## Si3Ge [Cc]
PBE results
mean distance from Si to its 4 nearest neighbours: 2.402 Å
mean distance from Ge to its 4 nearest neighbours: 2.445 Å

## YInSi2O7 [C2]
PBE results
mean distance from Si to its 4 nearest neighbours: 1.646 Å

## SnSi3O8 [C2]
r2SCAN results
mean distance from Si to its 4 nearest neighbours: 1.617 Å

## ZnSiN2 [P21/c]
PBE results
mean distance from Si to its 4 nearest neighbours: 1.769 Å

## Al8C3Si2Ge [Cm]
PBE results
mean distance from Si to its 4 nearest neighbours: 2.523 Å
mean distance from Ge to its 4 nearest neighbours: 2.570 Å

## Sn2GeSi3N8 [Pm]
PBE results
mean distance from Si to its 4 nearest neighbours: 1.776 Å

## GeHfSiO6 [P2]
PBEsol results
mean distance from Si to its 4 nearest neighbours: 1.625 Å
mean distance from Hf to its 4 nearest neighbours: 1.926 Å

## Sn3SiSSe7 [P1]
r2SCAN results
mean distance from Si to its 4 nearest neighbours: 2.282 Å

## Sn2PbSi5 [Pm]
PBE results
mean distance from Si to its 4 nearest neighbours: 2.559 Å
mean distance from Pb to its 4 nearest neighbours: 2.663 Å

## Si7Ge [Cm]
r2SCAN results
mean distance from Si to its 4 nearest neighbours: 2.363 Å
mean distance from Ge to its 4 nearest neighbours: 2.388 Å

## Sn3Si2GeO12 [P2]
PBE results
mean distance from Si to its 4 nearest neighbours: 1.641 Å
mean distance from Ge to its 4 nearest neighbours: 1.775 Å

## SiGeN2O [P21]
PBE results
mean distance from Si to its 4 nearest neighbours: 1.716 Å
mean distance from Ge to its 4 nearest neighbours: 1.829 Å

## SiGe2N4 [P21/m]
PBEsol results
mean distance from Si to its 4 nearest neighbours: 1.749 Å

## TiSiCO6 [P2]
PBEsol results
mean distance from Si to its 4 nearest neighbours: 1.624 Å
mean distance from C to its 4 nearest neighbours: 1.379 Å

## GeSiO4 [C2]
PBEsol results
mean distance from Si to its 4 nearest neighbours: 1.622 Å

## Ge9SnSi2 [Cm]
r2SCAN results
mean distance from Si to its 4 nearest neighbours: 2.426 Å
mean distance from Sn to its 4 nearest neighbours: 2.585 Å

## GeHfSiN4 [Pm]
PBEsol results
mean distance from Si to its 4 nearest neighbours: 1.783 Å
mean distance from Hf to its 4 nearest neighbours: 2.044 Å

## Mg4Sn2SiGeN8 [P1]
PBEsol results
mean distance from Si to its 4 nearest neighbours: 1.778 Å

## SnHfSiO6 [P2]
PBEsol results
mean distance from Si to its 4 nearest neighbours: 1.626 Å
mean distance from Hf to its 4 nearest neighbours: 1.930 Å

## SnSi2O6 [C2]
PBE results
mean distance from Si to its 4 nearest neighbours: 1.646 Å